Computed values

At the LAK + Boltzmann transport with a constant mean free path level, beta-MgPd3 in Pm-3m (r2SCAN-relaxed structure) (remark: not checked against measurements) shows a transverse ordinary magnetoresistance Δρ/ρ0 (three-axis mean, B × mean free path = 100 T·nm) of 2.1 %, a transverse ordinary magnetoresistance Δρ/ρ0 (three-axis mean, B × mean free path = 1000 T·nm) of 46 %, a longitudinal orbital magnetoresistance Δρ/ρ at Bℓ = 100 T nm, averaged over three axes of 0.59 % and a longitudinal orbital magnetoresistance Δρ/ρ at Bℓ = 1000 T nm, averaged over three axes of 9.3 %.
At the PBEsol + Boltzmann transport with a constant mean free path level, tetragonal Cu3AsSe4 in I-42m (r2SCAN-relaxed structure) (remark: not checked against measurements) shows a transverse ordinary magnetoresistance Δρ/ρ0 (three-axis mean, B × mean free path = 100 T·nm) of 2.3 %, a transverse ordinary magnetoresistance Δρ/ρ0 (three-axis mean, B × mean free path = 1000 T·nm) of 68 %, a longitudinal orbital magnetoresistance Δρ/ρ at Bℓ = 100 T nm, averaged over three axes of 2.3 % and a longitudinal orbital magnetoresistance Δρ/ρ at Bℓ = 1000 T nm, averaged over three axes of 39 %.
At the PBEsol + Boltzmann transport with a constant mean free path level, hexagonal Nb5Si3B in P63/mcm (r2SCAN-relaxed structure) (remark: not checked against measurements) shows a transverse ordinary magnetoresistance Δρ/ρ0 (three-axis mean, B × mean free path = 100 T·nm) of 4.7 %, a transverse ordinary magnetoresistance Δρ/ρ0 (three-axis mean, B × mean free path = 1000 T·nm) of 88 %, a longitudinal orbital magnetoresistance Δρ/ρ at Bℓ = 100 T nm, averaged over three axes of 2.3 % and a longitudinal orbital magnetoresistance Δρ/ρ at Bℓ = 1000 T nm, averaged over three axes of 30 %.
According to HSE06 + Boltzmann transport with a constant mean free path, hexagonal Hf3Cu4Ge2 in P-62m (r2SCAN-relaxed structure) (remark: not checked against measurements) has a transverse ordinary magnetoresistance Δρ/ρ0 (three-axis mean, B × mean free path = 100 T·nm) of 2.4 %, a transverse ordinary magnetoresistance Δρ/ρ0 (three-axis mean, B × mean free path = 1000 T·nm) of 64 %, a longitudinal orbital magnetoresistance Δρ/ρ at Bℓ = 100 T nm, averaged over three axes of 0.91 % and a longitudinal orbital magnetoresistance Δρ/ρ at Bℓ = 1000 T nm, averaged over three axes of 13 %.
At the r2SCAN + SOC + Boltzmann transport with a constant mean free path level, LaPt in Cmcm (r2SCAN structure, axes a < c < b) (remark: not checked against measurements) shows a transverse ordinary magnetoresistance Δρ/ρ0 (three-axis mean, B × mean free path = 100 T·nm) of 0.93 %, a transverse ordinary magnetoresistance Δρ/ρ0 (three-axis mean, B × mean free path = 1000 T·nm) of 27 %, a longitudinal orbital magnetoresistance Δρ/ρ at Bℓ = 100 T nm, averaged over three axes of 0.40 % and a longitudinal orbital magnetoresistance Δρ/ρ at Bℓ = 1000 T nm, averaged over three axes of 11 %.
At the r2SCAN + SOC + Boltzmann transport with a constant mean free path level, tetragonal Mg2Ir5B2As in P4/mbm (r2SCAN-relaxed structure) (remark: not checked against measurements) shows a transverse ordinary magnetoresistance Δρ/ρ0 (three-axis mean, B × mean free path = 100 T·nm) of 5.4 %, a transverse ordinary magnetoresistance Δρ/ρ0 (three-axis mean, B × mean free path = 1000 T·nm) of 130 %, a longitudinal orbital magnetoresistance Δρ/ρ at Bℓ = 100 T nm, averaged over three axes of 2.0 % and a longitudinal orbital magnetoresistance Δρ/ρ at Bℓ = 1000 T nm, averaged over three axes of 24 %.
According to PBEsol + Boltzmann transport with a constant mean free path, tetragonal CaPd2Ge2 in I4/mmm (r2SCAN-relaxed structure) (remark: not checked against measurements) has a transverse ordinary magnetoresistance Δρ/ρ0 (three-axis mean, B × mean free path = 100 T·nm) of 1.2 %, a transverse ordinary magnetoresistance Δρ/ρ0 (three-axis mean, B × mean free path = 1000 T·nm) of 35 %, a longitudinal orbital magnetoresistance Δρ/ρ at Bℓ = 100 T nm, averaged over three axes of 0.69 % and a longitudinal orbital magnetoresistance Δρ/ρ at Bℓ = 1000 T nm, averaged over three axes of 18 %.
According to PBEsol + Boltzmann transport with a constant mean free path, Heusler AgAuZn2 (r2SCAN-relaxed structure) (remark: not checked against measurements) has a transverse ordinary magnetoresistance Δρ/ρ0 (three-axis mean, B × mean free path = 100 T·nm) of 0.57 %, a transverse ordinary magnetoresistance Δρ/ρ0 (three-axis mean, B × mean free path = 1000 T·nm) of 20 %, a longitudinal orbital magnetoresistance Δρ/ρ at Bℓ = 100 T nm, averaged over three axes of 0.25 % and a longitudinal orbital magnetoresistance Δρ/ρ at Bℓ = 1000 T nm, averaged over three axes of 9.8 %.
At the r2SCAN + SOC + Boltzmann transport with a constant mean free path level, YMgGa in P-62m (r2SCAN structure) (remark: not checked against measurements) shows a transverse ordinary magnetoresistance Δρ/ρ0 (three-axis mean, B × mean free path = 100 T·nm) of 2.4 %, a transverse ordinary magnetoresistance Δρ/ρ0 (three-axis mean, B × mean free path = 1000 T·nm) of 120 %, a longitudinal orbital magnetoresistance Δρ/ρ at Bℓ = 100 T nm, averaged over three axes of 0.73 % and a longitudinal orbital magnetoresistance Δρ/ρ at Bℓ = 1000 T nm, averaged over three axes of 13 %.
According to HSE06 + Boltzmann transport with a constant mean free path, tetragonal YPd2O4 in I41/a (r2SCAN-relaxed structure) (remark: not checked against measurements) has a transverse ordinary magnetoresistance Δρ/ρ0 (three-axis mean, B × mean free path = 100 T·nm) of 0.65 %, a transverse ordinary magnetoresistance Δρ/ρ0 (three-axis mean, B × mean free path = 1000 T·nm) of 20 %, a longitudinal orbital magnetoresistance Δρ/ρ at Bℓ = 100 T nm, averaged over three axes of 0.94 % and a longitudinal orbital magnetoresistance Δρ/ρ at Bℓ = 1000 T nm, averaged over three axes of 21 %.
According to HSE06 + Boltzmann transport with a constant mean free path, Pb2BiAuTe2S3 in Pmmn (r2SCAN structure, axes a < c < b) (remark: not checked against measurements; without dispersion, so weakly bound layers or chains may lie too far apart) has a transverse ordinary magnetoresistance Δρ/ρ0 (three-axis mean, B × mean free path = 100 T·nm) of 1.4 %, a transverse ordinary magnetoresistance Δρ/ρ0 (three-axis mean, B × mean free path = 1000 T·nm) of 73 %, a longitudinal orbital magnetoresistance Δρ/ρ at Bℓ = 100 T nm, averaged over three axes of 0.29 % and a longitudinal orbital magnetoresistance Δρ/ρ at Bℓ = 1000 T nm, averaged over three axes of 3.4 %.
According to r2SCAN + SOC + Boltzmann transport with a constant mean free path, Au3Cd in Pm-3m (r2SCAN structure) (remark: not checked against measurements) has a transverse ordinary magnetoresistance Δρ/ρ0 (three-axis mean, B × mean free path = 100 T·nm) of 2.1 %, a transverse ordinary magnetoresistance Δρ/ρ0 (three-axis mean, B × mean free path = 1000 T·nm) of 41 %, a longitudinal orbital magnetoresistance Δρ/ρ at Bℓ = 100 T nm, averaged over three axes of 1.2 % and a longitudinal orbital magnetoresistance Δρ/ρ at Bℓ = 1000 T nm, averaged over three axes of 17 %.
At the r2SCAN + Boltzmann transport with a constant mean free path level, vulcanite CuTe in Pmmn (r2SCAN structure, axes a < b < c) (remark: not checked against measurements; without dispersion, so weakly bound layers or chains may lie too far apart; the lattice has imaginary phonons at 295 K in one or more functionals) shows a transverse ordinary magnetoresistance Δρ/ρ0 (three-axis mean, B × mean free path = 100 T·nm) of 1.1 %, a transverse ordinary magnetoresistance Δρ/ρ0 (three-axis mean, B × mean free path = 1000 T·nm) of 34 %, a longitudinal orbital magnetoresistance Δρ/ρ at Bℓ = 100 T nm, averaged over three axes of 0.96 % and a longitudinal orbital magnetoresistance Δρ/ρ at Bℓ = 1000 T nm, averaged over three axes of 19 %.
At the r2SCAN + Boltzmann transport with a constant mean free path level, monoclinic Ni13In9 in C2/m (r²SCAN geometry, b < c < a setting) (remark: not checked against measurements) shows a transverse ordinary magnetoresistance Δρ/ρ0 (three-axis mean, B × mean free path = 100 T·nm) of 4.1 %, a transverse ordinary magnetoresistance Δρ/ρ0 (three-axis mean, B × mean free path = 1000 T·nm) of 79 %, a longitudinal orbital magnetoresistance Δρ/ρ at Bℓ = 100 T nm, averaged over three axes of 2.2 % and a longitudinal orbital magnetoresistance Δρ/ρ at Bℓ = 1000 T nm, averaged over three axes of 32 %.
According to PBEsol + Boltzmann transport with a constant mean free path, W (tungsten) (r2SCAN-relaxed structure) (remark: not checked against measurements) has a transverse ordinary magnetoresistance Δρ/ρ0 (three-axis mean, B × mean free path = 100 T·nm) of 1.1 %, a transverse ordinary magnetoresistance Δρ/ρ0 (three-axis mean, B × mean free path = 1000 T·nm) of 34 %, a longitudinal orbital magnetoresistance Δρ/ρ at Bℓ = 100 T nm, averaged over three axes of 0.072 % and a longitudinal orbital magnetoresistance Δρ/ρ at Bℓ = 1000 T nm, averaged over three axes of 1.0 %.
At the PBEsol + Boltzmann transport with a constant mean free path level, tetragonal Zr2PdSb3 in P-4m2 (r2SCAN-relaxed structure) (remark: not checked against measurements) shows a transverse ordinary magnetoresistance Δρ/ρ0 (three-axis mean, B × mean free path = 100 T·nm) of 2.9 %, a transverse ordinary magnetoresistance Δρ/ρ0 (three-axis mean, B × mean free path = 1000 T·nm) of 79 %, a longitudinal orbital magnetoresistance Δρ/ρ at Bℓ = 100 T nm, averaged over three axes of 1.1 % and a longitudinal orbital magnetoresistance Δρ/ρ at Bℓ = 1000 T nm, averaged over three axes of 11 %.
At the PBEsol + Boltzmann transport with a constant mean free path level, Sn4P3 in R-3m (r2SCAN structure) (remark: not checked against measurements) shows a transverse ordinary magnetoresistance Δρ/ρ0 (three-axis mean, B × mean free path = 100 T·nm) of 4.7 %, a transverse ordinary magnetoresistance Δρ/ρ0 (three-axis mean, B × mean free path = 1000 T·nm) of 93 %, a longitudinal orbital magnetoresistance Δρ/ρ at Bℓ = 100 T nm, averaged over three axes of 2.3 % and a longitudinal orbital magnetoresistance Δρ/ρ at Bℓ = 1000 T nm, averaged over three axes of 44 %.
At the r2SCAN + SOC + Boltzmann transport with a constant mean free path level, tetragonal LuAu4 in I4/m (r2SCAN-relaxed structure) (remark: not checked against measurements) shows a transverse ordinary magnetoresistance Δρ/ρ0 (three-axis mean, B × mean free path = 100 T·nm) of 1.0 %, a transverse ordinary magnetoresistance Δρ/ρ0 (three-axis mean, B × mean free path = 1000 T·nm) of 31 %, a longitudinal orbital magnetoresistance Δρ/ρ at Bℓ = 100 T nm, averaged over three axes of 0.68 % and a longitudinal orbital magnetoresistance Δρ/ρ at Bℓ = 1000 T nm, averaged over three axes of 20 %.
According to r2SCAN + SOC + Boltzmann transport with a constant mean free path, B1 scandium arsenide (r2SCAN-relaxed structure) (remark: not checked against measurements) has a transverse ordinary magnetoresistance Δρ/ρ0 (three-axis mean, B × mean free path = 100 T·nm) of 1.2 %, a transverse ordinary magnetoresistance Δρ/ρ0 (three-axis mean, B × mean free path = 1000 T·nm) of 73 %, a longitudinal orbital magnetoresistance Δρ/ρ at Bℓ = 100 T nm, averaged over three axes of 0.060 % and a longitudinal orbital magnetoresistance Δρ/ρ at Bℓ = 1000 T nm, averaged over three axes of 1.2 %.
According to HSE06 + Boltzmann transport with a constant mean free path, hexagonal YPt2B in P6222 (r2SCAN-relaxed structure) (remark: not checked against measurements) has a transverse ordinary magnetoresistance Δρ/ρ0 (three-axis mean, B × mean free path = 100 T·nm) of 2.4 %, a transverse ordinary magnetoresistance Δρ/ρ0 (three-axis mean, B × mean free path = 1000 T·nm) of 94 %, a longitudinal orbital magnetoresistance Δρ/ρ at Bℓ = 100 T nm, averaged over three axes of 0.63 % and a longitudinal orbital magnetoresistance Δρ/ρ at Bℓ = 1000 T nm, averaged over three axes of 13 %.
At the HSE06 + Boltzmann transport with a constant mean free path level, cubic PdAl2 in Fm-3m (r2SCAN-relaxed structure) (remark: not checked against measurements) shows a transverse ordinary magnetoresistance Δρ/ρ0 (three-axis mean, B × mean free path = 100 T·nm) of 0.47 %, a transverse ordinary magnetoresistance Δρ/ρ0 (three-axis mean, B × mean free path = 1000 T·nm) of 16 %, a longitudinal orbital magnetoresistance Δρ/ρ at Bℓ = 100 T nm, averaged over three axes of 0.26 % and a longitudinal orbital magnetoresistance Δρ/ρ at Bℓ = 1000 T nm, averaged over three axes of 8.6 %.
According to LAK + Boltzmann transport with a constant mean free path, TiOsP in P-62m (r2SCAN structure) (remark: not checked against measurements) has a transverse ordinary magnetoresistance Δρ/ρ0 (three-axis mean, B × mean free path = 100 T·nm) of 2.3 %, a transverse ordinary magnetoresistance Δρ/ρ0 (three-axis mean, B × mean free path = 1000 T·nm) of 57 %, a longitudinal orbital magnetoresistance Δρ/ρ at Bℓ = 100 T nm, averaged over three axes of 1.1 % and a longitudinal orbital magnetoresistance Δρ/ρ at Bℓ = 1000 T nm, averaged over three axes of 25 %.
At the HSE06 + Boltzmann transport with a constant mean free path level, hexagonal Ta5N6 in P63/mcm (r2SCAN-relaxed structure) (remark: not checked against measurements) shows a transverse ordinary magnetoresistance Δρ/ρ0 (three-axis mean, B × mean free path = 100 T·nm) of 2.2 %, a transverse ordinary magnetoresistance Δρ/ρ0 (three-axis mean, B × mean free path = 1000 T·nm) of 38 %, a longitudinal orbital magnetoresistance Δρ/ρ at Bℓ = 100 T nm, averaged over three axes of 0.99 % and a longitudinal orbital magnetoresistance Δρ/ρ at Bℓ = 1000 T nm, averaged over three axes of 17 %.
According to PBEsol + Boltzmann transport with a constant mean free path, ThSi2-type YSi2 in I41/amd (r2SCAN structure) (remark: not checked against measurements) has a transverse ordinary magnetoresistance Δρ/ρ0 (three-axis mean, B × mean free path = 100 T·nm) of 1.9 %, a transverse ordinary magnetoresistance Δρ/ρ0 (three-axis mean, B × mean free path = 1000 T·nm) of 66 %, a longitudinal orbital magnetoresistance Δρ/ρ at Bℓ = 100 T nm, averaged over three axes of 1.3 % and a longitudinal orbital magnetoresistance Δρ/ρ at Bℓ = 1000 T nm, averaged over three axes of 28 %.